Computed values

crystal & symmetry & case & theory & remark & conduction band minimum below the vacuum level [eV] \\
\hline
(10$\bar{1}$0)-oriented InBiSe$_{2}$ surface & R$\bar{3}$m & film 8.5 angstroms in thickness & r2SCAN & - & 3.91 \\
(11$\bar{2}$0)-oriented KMg$_{2}$Cd$_{2}$As$_{3}$ surface & R$\bar{3}$m & film 11.0 angstroms in thickness & HSE06 & - & 3.45 \\
MnPt$_{2}$Se$_{6}$ & - & neutral $\mathrm{Se_{Pt}}$ center in a sheet, 27-atom host supercell & sX-LDA & doubtful & 5.45 \\
(010)-oriented Cd$_{4}$ZnS$_{4}$Se surface & Imm2 & film 6.1 angstroms in thickness & vdW-DF-C09 & - & 3.88 \\